crystal; system; functional; remark; result
H2O* + O* → 2 OH* on the Hf/N-terminated HfN(100) surface; -; RPBE//rev-vdW-DF2; -; activation barrier with respect to the separately adsorbed reactants 0.37 eV
CH3N(CH)CH2CH(CH3)O* + O* -> CH3N(C)CH2CH(CH3)O* + OH* on Ni (111); -; RPBE//rev-vdW-DF2; only an estimate, as no saddle converged; activation barrier with respect to the separately adsorbed reactants 0.80 eV
reaction Mo(acac)3* + O* → Mo(acac)2* + CH3C(O)2CHC(CH3)O* on Mo(110) precovered with 6.8 O per nm²; 1.75 nm² cell, acac: acetylacetonate; rev-vdW-DF2; "this method missed its lab check on clean surfaces' barriers; a lower path, on which other bonds change too, may exist"; activation barrier with respect to the separately adsorbed reactants 1.88 eV
elementary reaction AlH3Br(ads) + ZrBr3(ads) → ZrHBr3(ads) + AlH2Br(ads) on the Al-terminated (110) surface of ZrAl3 (D0_23); -; rev-vdW-DF2; this method missed its lab check; activation barrier with respect to the separately adsorbed reactants 0.15 eV
CH2CH(O)CCH* + O* -> CHCCH(CH)O* + OH* on Rh (100); -; RPBE//rev-vdW-DF2; -; activation barrier with respect to the separately adsorbed reactants 1.12 eV
reaction Ru(chd)(CO)3* + O* → Ru(cyclo[CH2CHCHCHCHCH])(CO)3* + OH* on Ru(10-15); chd: 1,3-cyclohexadiene; optB88-vdW//rev-vdW-DF2; "the same calculation in rev-vdW-DF2 missed its lab check; the barrier may be far too high, as the path may not begin at the reactant's lowest pose"; activation barrier with respect to the separately adsorbed reactants 1.90 eV
*Al(CH3)2Cl2 + *RuCl(CO)3 → *Ru(CH3)Cl(CO)3 + *Al(CH3)Cl2 on the mixed Al/Ru-terminated RuAl(110) surface; -; optB88-vdW//rev-vdW-DF2; "the same calculation in rev-vdW-DF2 missed its lab check; a bond is so stretched that an adsorbate may be little more than its pieces; the barrier may be far too high, as the path may not begin at the reactant's lowest pose; the path may not begin at the reactant's pose"; activation barrier with respect to the separately adsorbed reactants 2.04 eV
MoI4* + Si* → MoI3* + SiI* on tetragonal MoSi2(110) with mixed Mo/Si termination; -; rev-vdW-DF2; this method missed its lab check; activation barrier with respect to the separately adsorbed reactants 1.21 eV
the reaction H2O* + O* → 2 OH* on Si-terminated Mo3Si(110) precovered with 11.8 O per nm²; 1.35 nm² cell; RPBE//rev-vdW-DF2; "the surface itself rearranges; an adsorbed state may be short-lived; the layer has a lower arrangement that the search missed; the layer rearranges into a higher form than its reference, and a lower one may exist; a lower minimum lies just before the saddle; the top lies below the separated reactants or products"; activation barrier with respect to the separately adsorbed reactants -0.07 eV
CHC* + O* -> C2* + OH* on Ir (100); -; optB88-vdW//rev-vdW-DF2; the same calculation in rev-vdW-DF2 missed its lab check; activation barrier with respect to the separately adsorbed reactants 1.27 eV
reaction Mo(Cp)* + H* → Mo* + CpH* on Si-terminated Mo5Si3(110); -; rev-vdW-DF2; this method missed its lab check; activation barrier with respect to the separately adsorbed reactants 3.69 eV
the reaction RhCl(CO)2* + H* → Rh(CO)2* + HCl* on Si-terminated MnP-type RhSi(011) (axes b < a < c) precovered with 12.6 H per nm²; 1.58 nm² cell; optB88-vdW//rev-vdW-DF2; "the same calculation in rev-vdW-DF2 missed its lab check on clean surfaces' barriers; the layer rearranges into a higher form than its reference, and a lower one may exist; it may split as it lands"; activation barrier with respect to the separately adsorbed reactants 1.31 eV
reaction Pt(MeCp)(CH3)3* + O* → Pt(cyclo[C(CH2)CHCHCHCH])(CH3)3* + OH* on Pt(111); -; r²SCAN+rVV10//rev-vdW-DF2; the same calculation in rev-vdW-DF2 missed its lab check; activation barrier with respect to the separately adsorbed reactants 0.76 eV
Zn(C2H5)2* + WOF4* → Zn(C2H5)2F* + WOF3* on W(110); -; optB88-vdW//rev-vdW-DF2; "the same calculation in rev-vdW-DF2 missed its lab check; only an estimate, as no saddle converged; further bonds break past the saddle"; activation barrier with respect to the separately adsorbed reactants 2.17 eV
the reaction Co(tmeda)Cl2* + SiCl3* → Co(tmeda)Cl* + SiCl4* on Co/Si-terminated CoSi2(110); tmeda: tetramethylethylenediamine; r²SCAN+rVV10//rev-vdW-DF2; "the same calculation in rev-vdW-DF2 missed its lab check; a lower minimum lies just before the saddle; only an estimate, as no saddle converged; further bonds break past the saddle; the top lies below the separated reactants or products"; activation barrier with respect to the separately adsorbed reactants -0.22 eV
reaction Zr(CH3O)(MeCp)2(CH3)* + H* → Zr(CH3O)(MeCp)(CH3)* + MeCpH* on Si-terminated ZrSi2(021) (axes c < a < b); MeCpH: 1-methylcyclopentadiene; rev-vdW-DF2; "this method missed its lab check; the path may rise further; only an estimate, as no saddle converged"; activation barrier with respect to the separately adsorbed reactants 2.28 eV
surface step HfBr4* + SiH3* → HfBr3* + SiH3Br* at the Si-terminated (210) surface of HfSi (axes b < c < a); -; optB88-vdW//rev-vdW-DF2; "the same calculation in rev-vdW-DF2 missed its lab check; close to its periodic image, so may depend on the cell's size; a lower minimum lies just before the saddle"; activation barrier with respect to the separately adsorbed reactants 1.35 eV
reaction AlI3* + CuI* → AlI4* + Cu* on Al/Cu-terminated η2-CuAl(001) (axes b < c < a); -; r²SCAN+rVV10//rev-vdW-DF2; "the same calculation in rev-vdW-DF2 missed its lab check; only an estimate, as no saddle converged; further bonds break past the saddle"; activation barrier with respect to the separately adsorbed reactants 1.27 eV
surface reaction Mo(OH)Cl4(ads) + H(ads) → MoCl4(ads) + H2O(ads) on Mo/N-terminated β-Mo2N(001); -; r²SCAN+rVV10//rev-vdW-DF2; "the same calculation in rev-vdW-DF2 missed its lab check; may include the slab's own magnetism; only an estimate, as no saddle converged"; activation barrier with respect to the separately adsorbed reactants 1.92 eV
the reaction H2* + I* → HI* + H* on Al-terminated θ-CuAl2(001) precovered with 6.8 I per nm²; 1.46 nm² cell; r²SCAN+rVV10//rev-vdW-DF2; "the same calculation in rev-vdW-DF2 missed its lab check on clean surfaces' barriers; the surface itself rearranges; the path may rise further; only an estimate, as no saddle converged"; "activation barrier with respect to the separately adsorbed reactants 0.58 eV; reverse activation energy relative to the separately adsorbed products 0.61 eV"
the reaction NiCl2* + H* → NiCl* + HCl* on Al/Ni-terminated NiAl(110) precovered with 12.8 H per nm²; 0.94 nm² cell; RPBE//rev-vdW-DF2; the layer rearranges into a higher form than its reference, and a lower one may exist; "activation barrier with respect to the separately adsorbed reactants 0.70 eV; reverse activation energy relative to the separately adsorbed products 0.25 eV; ΔE_a,app (covered − clean), with gas-phase reference states -0.01 eV"
the reaction Ta(CH3O)(NH2)* + H* → Ta(NH2)* + CH3OH* on N-terminated ε-TaN(10-11); -; optB88-vdW//rev-vdW-DF2; "the same calculation in rev-vdW-DF2 missed its lab check; the saddle is only one stage's, and another may be higher; DFT didn't follow the whole path"; activation barrier with respect to the separately adsorbed reactants 3.04 eV
elementary step Ti(CH3)Cl3(ads) + SiH3(ads) → Ti(CH3)Cl2(ads) + SiH3Cl(ads) on Si/Ti-terminated C54 TiSi2(131) (a < b < c axis setting); -; rev-vdW-DF2; "this method missed its lab check; the barrier may be too low, as DFT didn't follow the whole path"; activation barrier with respect to the separately adsorbed reactants 1.53 eV
the reaction Ta(CH3)3Cl2* + Si* → Ta(CH3)3Cl* + SiCl* on Si-terminated TaSi2(10-12) precovered with 11.8 Si per nm²; 1.53 nm² cell; rev-vdW-DF2; "this method missed its lab check on clean surfaces' barriers; the surface itself rearranges; the saddle has no imaginary mode on a rigid slab; the barrier may be too low, as DFT didn't follow the whole path; DFT didn't follow the whole path"; activation barrier with respect to the separately adsorbed reactants 1.07 eV